Formula, Space group, Case, Method, Remark, Result
hcp cadmium, "P6₃/mmc, no. 194", -, WC, -, basal-plane ρλ 12.60 10⁻¹⁶ Ω m²; ρλ along the c-axis 10.95 10⁻¹⁶ Ω m²
ZrCl₄ (zirconium tetrachloride), "P2/c, no. 13", at 8 GPa, DFT (LDA), doubtful, harmonic mean of the directional hole effective masses 1.304 m_e
MgO₆Sn₅, "Cm, no. 8", -, PBE+D3(BJ), -, formation enthalpy -1.5 eV per atom
CoCuGe2, Pnnm, -, PET-OMat-S (machine-learned potential), without LO-TO splitting, top zone-centre optical mode 306 cm-1
magnesium aluminate spinel, "Fd3̄m, no. 227", at 1.5 GPa, GLLB-SC, -, calculated VBM–CBM gap 9.0 eV
I₆LiNaO₁₆, "P4̄, no. 81", at 5 GPa, DFT-PBE, -, dilatation ΔV/V -15.88 %
Ge₄SiSn₃, "R3, no. 146", -1% biaxial strain in the (0001) plane, MACE-MPA-0 (machine-learned potential), -, strain energy 1.096 meV/atom; average in-plane stress (tensile positive) -0.695 GPa
Th2FeN3, Immm, -, MACE-MPA-0 (machine-learned potential), -, volume 14 Å^3/atom
TiSiC2, P3m1, -, DFT-PBE, doubtful, effective mass of electrons 0.81 m_e
Bi₂MgO₆Ti, "R3̄, no. 148", -, DFT-PBEsol, -, volume 12 Å^3/atom
Al₂As₃In, "P3m1, no. 156", +2.4% uniaxial strain along [0001], SevenNet-l3i5 (machine-learned potential), -, volume 26 Å^3/atom
CoNi₂O₆W, "R3, no. 146", -, DFT-PBE, -, largest on-site spin moment 2.397 μ_B